Simulation summary

- orthorhombic CrGeON (Pmc21, No. 26): r2SCAN and HSE06 (remark: signs depend on the cell's orientation) piezoelectric coefficient d15 0.4 pC/N, piezoelectric coefficient d24 -2.0 pC/N, piezoelectric coefficient d31 -0.8 pC/N, piezoelectric coefficient d32 7.5 pC/N, piezoelectric coefficient d33 9.6 pC/N
- tetragonal InZn2AgS4 (I-42m, No. 121), p-type carriers: HSE06 with spin–orbit coupling maximum PF/τ at 300 K with a Seebeck coefficient of at least 100 μV/K in magnitude 15 ×10¹⁰ W/(m K² s)
- monoclinic Pd4TiZrHfAs4 (Pm, No. 6), at T = 300 K: r²SCAN (remark: metallic, and in good metals electrons carry most of the heat; the lattice part leaves out scattering by electrons, so may be too high) lattice heat conductivity 2.8 W m⁻¹ K⁻¹, lattice thermal conductivity without isotope scattering 2.9 W m⁻¹ K⁻¹, κ_ph with boundary scattering for 100 nm grains 1.8 W m⁻¹ K⁻¹, thermal diffusivity α (lattice only) 1.3 mm²/s, volumetric specific heat at constant volume 2.24 MJ/(m³ K), heat-capacity-weighted mean anharmonic linewidth relative to frequency (%) 1.8
- Ti3O (P312), at 300 K: r²SCAN percentage ratio of third-order to harmonic forces under classical thermal sampling 14, 4ph percentage of the scattering rate of heat-carrying modes 2
- Ca3Y2Si3O12 (Ia-3d), at 600 K: r²SCAN frequency at which the normalised accumulated lattice thermal conductivity reaches 50% 59 1/cm, frequency at which the normalised accumulated lattice thermal conductivity reaches 90% 295 1/cm
- VBO4 (I-4): r²SCAN (remark: signs depend on the cell's orientation) ionic Pockels tensor component r13^ion 1.09 pm/V, ionic Pockels tensor component r51^ion 0.54 pm/V, ionic Pockels tensor component r63^ion -0.22 pm/V, ionic Pockels tensor component r41^ion 0.09 pm/V
- majindeite (Mo3Mg2O8), p-type carriers: HSE06 with spin–orbit coupling (remark: The holes are so heavy that they may hop rather than move in bands, which the calculation assumes) thermoelectric power at 600 K and a carrier density of 1e+18 cm⁻³ 860 μV/K, thermoelectric power at 600 K and a carrier density of 1e+19 cm⁻³ 662 μV/K, thermoelectric power at 600 K and a carrier density of 1e+20 cm⁻³ 464 μV/K, thermoelectric power at 600 K and a carrier density of 1e+21 cm⁻³ 264 μV/K
- BiInSe3 (R3m), holes: r2SCAN with spin–orbit coupling (remark: The undoped crystal's own electrons and holes change the coefficient by 10 μV/K or more up to 10¹⁸ per cm³ at 600 K and up to 10¹⁹ at 900 K, and the second set's often at heavier doping and lower temperature too. Those values hang on the gap, and on giving electrons and holes the same relaxation time. r2SCAN usually makes a gap too narrow. HSE06 gives these bands a gap of 0.64 eV) thermoelectric power at 600 K and a carrier density of 1e+18 cm⁻³ 474 μV/K, thermoelectric power at 600 K and a carrier density of 1e+19 cm⁻³ 315 μV/K, thermoelectric power at 600 K and a carrier density of 1e+20 cm⁻³ 160 μV/K, thermoelectric power at 600 K and a carrier density of 1e+21 cm⁻³ 89 μV/K